Simulation summary

Sn3Ge5 (space group Pmm2), neutral Ge vacancy (site 1 of 3), 32-atom cell
functional: DFT-HSE06
density of states N(E) averaged over approximately EF ± 0.4 eV: 0.202 states/eV per atom

rhombohedral Ca2RuZn3 (space group No. 166)
functional: SG4
density of states N(E) averaged over approximately EF ± 0.4 eV: 0.511 states/eV per atom

hexagonal Y6NiGe2 (space group No. 189)
functional: DFT-PBEsol
density of states N(E) averaged over approximately EF ± 0.4 eV: 1.258 states/eV per atom
G_Hill: 27.78 GPa
Young's modulus E in the Hill approximation: 73.16 GPa
elastic modulus C11: 97.14 GPa
elastic modulus C12: 57.15 GPa
elastic modulus C13: 50.20 GPa

Ti3TaN (space group Pm-3m), neutral Ta vacancy, 40-atom cell
functional: DFT-PBEsol
density of states N(E) averaged over approximately EF ± 0.4 eV: 0.750 states/eV per atom

triclinic SnPtTa4Te12 (space group No. 2)
functional: rev-vdW-DF2
density of states N(E) averaged over approximately EF ± 0.4 eV: 0.519 states/eV per atom
ΔH_mix relative to PtTa2Te6 (C2/m) and SnTa2Te6 (C2/m): 8.204 meV per atom

triclinic La3Rh2In3 (space group No. 2), Va_{In}^0 (3-fold site), 32-atom cell
functional: DFT-r2SCAN
density of states N(E) averaged over approximately EF ± 0.4 eV: 0.528 states/eV per atom

monoclinic Pb2CdHgSn4Se8 (space group No. 10)
functional: DFT-PBEsol
density of states N(E) averaged over approximately EF ± 0.4 eV: 0.243 states/eV per atom

orthorhombic Ta7GeCo4 (space group No. 74), far pair
functional: DFT-HSE06
remark: doubtful: the average over energy may be far from the value at the Fermi level itself, and can even change the other way
density of states N(E) averaged over approximately EF ± 0.4 eV: 0.625 states/eV per atom

UReB3 (space group P63/mmc), Hf substituting for U, 1 in 6
functional: DFT-r2SCAN
density of states N(E) averaged over approximately EF ± 0.4 eV: 0.502 states/eV per atom

Zr2AgS4 (space group I41/amd), neutral Zr vacancy, 28-atom cell
functional: optB88-vdW
density of states N(E) averaged over approximately EF ± 0.4 eV: 0.064 states/eV per atom

Ag7In3 (space group P-1), neutral Ag vacancy (site 4 of 4), 30-atom cell
functional: r2SCAN+D3(BJ)
density of states N(E) averaged over approximately EF ± 0.4 eV: 0.279 states/eV per atom

Zr5Ti3N8 (space group Cmm2), neutral N vacancy (site 2 of 4), 32-atom cell
functional: DFT-r2SCAN
density of states N(E) averaged over approximately EF ± 0.4 eV: 0.377 states/eV per atom

hexagonal BaPtBi (space group No. 187), K_{Ba}, 1 in 8
functional: DFT-HSE06
density of states N(E) averaged over approximately EF ± 0.4 eV: 0.526 states/eV per atom

Y2PdGa2 (space group C2/m), Zn substituting for Ga (4-fold site), 25% Zn
functional: DFT-r2SCAN
density of states N(E) averaged over approximately EF ± 0.4 eV: 0.664 states/eV per atom

orthorhombic WMo2VSe8 (space group No. 25), Mo_{i}^0, 24-atom cell
functional: r2SCAN-L
remark: doubtful: the cells may differ in a second way, such as a distortion that only some of them made, so their differences needn't come from the stated change
density of states N(E) averaged over approximately EF ± 0.4 eV: 0.246 states/eV per atom

6R-tantalum diselenide, Pt_{Ta} (site 1 of 2), 1 in 8
functional: rVV10
density of states N(E) averaged over approximately EF ± 0.4 eV: 0.559 states/eV per atom

tetragonal NiSiP2 (space group No. 115), Va_{Ni}^0, 32-atom cell
functional: MS1
density of states N(E) averaged over approximately EF ± 0.4 eV: 0.395 states/eV per atom

monoclinic Sc5S7 (space group No. 12), Se_{S} (site 4 of 4), 1 in 21
functional: DFT-HSE06
density of states N(E) averaged over approximately EF ± 0.4 eV: 0.153 states/eV per atom

trigonal YAgAl (space group No. 157), Pb_{Ag} (next to 6 Al and 3 Y), 1 in 9
functional: optB86b-vdW
density of states N(E) averaged over approximately EF ± 0.4 eV: 0.512 states/eV per atom

NbWMo2Se8 (space group Imm2), neutral W-on-Se antisite (site 2 of 4), 24-atom cell
functional: HLE17
density of states N(E) averaged over approximately EF ± 0.4 eV: 0.489 states/eV per atom

hexagonal Sc3GeN2 (space group No. 194)
functional: DFT-PBEsol
density of states N(E) averaged over approximately EF ± 0.4 eV: 0.224 states/eV per atom

PuB2C (space group R-3m)
functional: DFT-HSE06
density of states N(E) averaged over approximately EF ± 0.4 eV: 0.283 states/eV per atom
spin polarization near the Fermi level: 41.84 %
maximum local spin moment: 4.476 μB

orthorhombic Sr2HfPt4Ge3 (space group No. 21)
functional: HISS
density of states N(E) averaged over approximately EF ± 0.4 eV: 0.370 states/eV per atom

orthorhombic Hf2Zn3In (space group No. 69), Va_{Zn}^0 (next to 6 Hf, 3 In and 2 Zn), 36-atom cell
functional: DFT-PBEsol
density of states N(E) averaged over approximately EF ± 0.4 eV: 0.537 states/eV per atom

Zr2TaNbN4 (space group P3m1), neutral B interstitial, 32-atom cell
functional: DFT-PBEsol
density of states N(E) averaged over approximately EF ± 0.4 eV: 0.307 states/eV per atom

Ta3WS6Se2 (space group Imm2)
functional: DFT (LDA)
density of states N(E) averaged over approximately EF ± 0.4 eV: 0.533 states/eV per atom

tetragonal Sr2CaAg2 (space group No. 127)
functional: r2SCAN+D4
density of states N(E) averaged over approximately EF ± 0.4 eV: 0.638 states/eV per atom

SrPd4Si2 (space group P42/mnm)
functional: DFT-PBEsol
density of states N(E) averaged over approximately EF ± 0.4 eV: 0.457 states/eV per atom

tetragonal Mg5PdAl (space group No. 123)
functional: HSEsol
density of states N(E) averaged over approximately EF ± 0.4 eV: 0.303 states/eV per atom

tetragonal W2Si (space group No. 140), Sn_{Si}, 1 in 8
functional: DFT-PBEsol
density of states N(E) averaged over approximately EF ± 0.4 eV: 0.596 states/eV per atom

La3AgN (space group Cmcm)
functional: DFT-r2SCAN
density of states N(E) averaged over approximately EF ± 0.4 eV: 0.860 states/eV per atom

NbMo3S8, neutral Mo vacancy (site 2 of 3) in a sheet, 36-atom cell
functional: r2SCAN+rVV10
density of states N(E) averaged over approximately EF ± 0.4 eV: 0.420 states/eV per atom